DFT results

- BaCu2O2 (No. 141), Sr-on-Ba substitution (SrBa), 1 in 6: GGA-PBEsol (remark: doubtful: it relaxed to a cell whose proportions differ from the given one's by over 8%) computed widest DOS gap near the Fermi level EF 1.375 eV, computed ε(lowest unoccupied) − ε(highest occupied) 1.375 eV
- MgZnCdSe2Te (Cmc21): r²SCAN hole eff. mass (directional harmonic avg.) 0.354 m_0, mixing enthalpy with respect to Cmc21 MgZn2Se2Te and Cmc21 MgCd2Se2Te -6.965 meV atom⁻¹
- Ba4Ni7PtP12 (No. 2): PET-OMat-S (machine-learned potential) E_form -0.69 eV/atom
- V2CdBr6, neutral Br vacancy (Vac_Br) (next to 1 Cd and 2 V) in a sheet, 27-atom cell: HSE06+SOC (remark: not the ground state) computed widest DOS gap near the Fermi level EF 2.653 eV, computed ε(lowest unoccupied) − ε(highest occupied) 0.610 eV, total spin magnetic moment of the cell 17 μ_B, highest spin magnetic moment among all atomic sites 2.679 μ_B, largest single-atom μ_orb (magnitude) 0.081 μ_B